With HSE06 on r²SCAN geometries, we obtain for an In atom (bonded to 5 O; 3.74 Å from the defect) at an O vacancy holding one H (charge -1; as H on metal; the missing O was bonded to 2 In, 1 Ga and 1 Zn; nearest metals Zn at 1.8 Å, Ga at 1.9 Å, In at 2.0 Å, In at 2.6 Å and In at 3.8 Å) in amorphous InGaZnO4 with a low mass density of 5.24 g cm⁻³ (remark: such values missed their lab check, which had only other elements; a learned potential made the glass; it may ionize in a larger cell; metals trap two of the electrons, and in HSE06 such forms are almost never as stable as charge +1) a quadrupole coupling C_Q of ¹¹⁵In of 219 MHz.
Calculations on an In atom (bonded to 5 O at 2.01 to 2.38 Å) in amorphous form of In2O3 (no defects, quench #4) with r²SCAN with semicore states (remark: such values missed their lab check, which had only other elements; a learned potential made the glass) yield a quadrupole coupling C_Q of ¹¹⁵In of -269 MHz.
With LAK on r²SCAN geometries, we obtain for an In atom (bonded to 5 O; to 6 O without the defect; 2.45 Å from the defect) at an O vacancy (charge +2; the missing O was bonded to 2 In and 1 Zn; nearest metals Zn at 2.1 Å, In at 2.4 Å, In at 2.4 Å, Zn at 3.0 Å and In at 3.3 Å) in amorphous In-Ga-Zn oxide (In:Ga:Zn = 5:1:6) (remark: such values missed their lab check, which had only other elements; a learned potential made the glass; includes a lasting rearrangement of the glass) a quadrupole coupling C_Q of ¹¹⁵In of 130 MHz.
With r²SCAN, we obtain for an In atom (bonded to 6 O; 2.87 Å from the defect) at interstitial H (charge +1; as a hydroxyl; nearest metals In at 2.6 Å, In at 2.6 Å, In at 2.8 Å, In at 2.9 Å and In at 3.1 Å) in amorphous InGaZnO_x (In/Ga/Zn molar ratio 3/1/1) (remark: such values missed their lab check, which had only other elements; a learned potential made the glass) a quadrupole coupling C_Q of ¹¹⁵In of -286 MHz and a field-gradient asymmetry η of 0.47.
Calculations on an In atom (bonded to 5 O; 3.13 Å from the defect) at interstitial H (charge -1; as a hydroxyl; nearest metals Zn at 2.3 Å, Ga at 2.5 Å, Ga at 2.5 Å, Zn at 2.6 Å and Zn at 2.8 Å) in amorphous In-Ga-Zn oxide (In:Ga:Zn = 2:1:2) with r²SCAN (remark: such values missed their lab check, which had only other elements; a learned potential made the glass; metals trap two of the electrons, and in HSE06 such forms are almost never as stable as charge +1) yield a quadrupole coupling C_Q of ¹¹⁵In of 203 MHz and a field-gradient asymmetry η of 0.19.
Calculations on an In atom (bonded to 4 O and 1 H; to 5 O without the defect; 1.94 Å from the defect) at an O vacancy holding two H (charge 0; as two H on metals; the missing O was bonded to 1 In and 3 Zn; nearest metals Zn at 2.0 Å, Zn at 2.1 Å, In at 2.4 Å, Zn at 2.6 Å and Zn at 2.6 Å) in In-Zn-O in the amorphous phase (In:Zn at. ratio 1:5) with r²SCAN (remark: such values missed their lab check, which had only other elements; a learned potential made the glass) yield a quadrupole coupling C_Q of ¹¹⁵In of 174 MHz and a field-gradient asymmetry η of 0.77.
With LAK on r²SCAN geometries, we obtain for an In atom (neighbours O at 2.01, 2.03, 2.11 and 2.11 Å; nearest metal Zn at 3.20 Å; 2.57 Å from the defect) at an O vacancy (charge +2; the missing O was bonded to 2 In and 1 Zn; nearest metals Zn at 2.0 Å, In at 2.4 Å, In at 2.6 Å, In at 3.1 Å and Zn at 3.1 Å) in amorphous InGaZnO_x (In/Ga/Zn molar ratio 4/2/3) (remark: such values missed their lab check, which had only other elements; a learned potential made the glass) a quadrupole coupling C_Q of ¹¹⁵In of 320 MHz and a field-gradient asymmetry η of 0.42.
With HSE06 on r²SCAN geometries, we obtain for an In atom (bonded to 6 O; 3.18 Å from the defect) at interstitial H (charge +1; as a hydroxyl; nearest metals Ga at 2.4 Å, Ga at 2.5 Å, Ga at 2.8 Å, Ga at 2.8 Å and In at 3.2 Å) in amorphous InGaZnO_x (In/Ga/Zn molar ratio 2/3/1) (remark: such values missed their lab check, which had only other elements; a learned potential made the glass) a quadrupole coupling C_Q of ¹¹⁵In of -185 MHz.
Calculations on an In atom (bonded to 4 O and 1 H; to 5 O without the defect; 2.15 Å from the defect) at an O vacancy holding one H (charge +1; as H on metal; the missing O was bonded to 2 In, 1 Ga and 1 Zn; nearest metals In at 2.1 Å, Zn at 2.2 Å, In at 2.2 Å, Ga at 2.4 Å and In at 3.6 Å) in amorphous In-Ga-Zn oxide (In:Ga:Zn = 10:1:1) with LAK on r²SCAN geometries (remark: such values missed their lab check, which had only other elements; a learned potential made the glass) yield a quadrupole coupling C_Q of ¹¹⁵In of 278 MHz.
With HSE06 on r²SCAN geometries, we obtain for an In atom (bonded to 6 O; 2.85 Å from the defect) at interstitial H (charge -1; as a hydroxyl; nearest metals In at 2.4 Å, Zn at 2.5 Å, In at 2.5 Å, In at 2.8 Å and In at 2.9 Å) in amorphous InGaZnO_x (In/Ga/Zn molar ratio 4/1/1) (remark: such values missed their lab check, which had only other elements; a learned potential made the glass; metals trap two of the electrons, and in HSE06 such forms are almost never as stable as charge +1; includes a lasting rearrangement of the glass) a quadrupole coupling C_Q of ¹¹⁵In of -269 MHz.
With r²SCAN, we obtain for an In atom (bonded to 5 O; to 6 O without the defect; 2.12 Å from the defect) at an O vacancy (charge +2; the missing O was bonded to 1 In and 2 Zn; nearest metals In at 2.1 Å, Zn at 2.3 Å, Zn at 3.0 Å, Ga at 3.3 Å and Zn at 3.4 Å) in amorphous InGaZnO_x (In/Ga/Zn molar ratio 1/3/6) (remark: such values missed their lab check, which had only other elements; a learned potential made the glass) a quadrupole coupling C_Q of ¹¹⁵In of -354 MHz and a field-gradient asymmetry η of 0.48.
Calculations on an In atom (bonded to 6 O; 3.44 Å from the defect) at interstitial H (charge +1; as a hydroxyl; nearest metals Zn at 2.3 Å, Zn at 2.5 Å, Ga at 2.5 Å, In at 2.9 Å and Ga at 3.0 Å) in amorphous InGaZnO_x (In/Ga/Zn molar ratio 1/1/2) with r²SCAN (remark: such values missed their lab check, which had only other elements; a learned potential made the glass) yield a quadrupole coupling C_Q of ¹¹⁵In of -174 MHz and a field-gradient asymmetry η of 0.39.
Calculations on an In atom (bonded to 5 O; 2.66 Å from the defect) at an O vacancy holding one H (charge +1; as H on metal; the missing O was bonded to 3 In and 1 Zn; nearest metals In at 2.0 Å, In at 2.2 Å, Zn at 2.2 Å, In at 2.7 Å and In at 3.5 Å) in amorphous InGaZnO_x (In/Ga/Zn molar ratio 5/1/3) with HSE06 on r²SCAN geometries (remark: such values missed their lab check, which had only other elements; a learned potential made the glass) yield a quadrupole coupling C_Q of ¹¹⁵In of -47 MHz.
With HSE06 on r²SCAN geometries, we obtain for an In atom (bonded to 6 O at 2.13 to 2.34 Å) in amorphous InGaZnO_x (In/Ga/Zn molar ratio 2/1/1) (no defects, quench #3) (remark: such values missed their lab check, which had only other elements; a learned potential made the glass) a quadrupole coupling C_Q of ¹¹⁵In of 209 MHz.
With LAK on r²SCAN geometries, we obtain for an In atom (bonded to 5 O at 2.03 to 2.43 Å) in In-Zn-O in the amorphous phase (In:Zn at. ratio 5:1) (no defects, quench #1) (remark: such values missed their lab check, which had only other elements; a learned potential made the glass) a quadrupole coupling C_Q of ¹¹⁵In of 233 MHz.
With r²SCAN, we obtain for an In atom (bonded to 6 O; 3.64 Å from the defect) at an O vacancy holding one H (charge -1; as H on metal; the missing O was bonded to 3 In and 1 Ga; nearest metals In at 1.7 Å, Ga at 2.2 Å, In at 2.2 Å, Ga at 2.5 Å and Ga at 3.5 Å) in In-Ga-O in the amorphous phase (In:Ga at. ratio 2:1) (remark: such values missed their lab check, which had only other elements; a learned potential made the glass; metals trap two of the electrons, and in HSE06 such forms are almost never as stable as charge +1) a quadrupole coupling C_Q of ¹¹⁵In of -79 MHz and a field-gradient asymmetry η of 0.73.